First-principles data

| Formula | Space group | Method | Bulk modulus B [GPa] |
|---|---|---|---|
| monoclinic SrMgCo₂F₈ | P2/m, no. 10 | r2SCAN+U | 66 |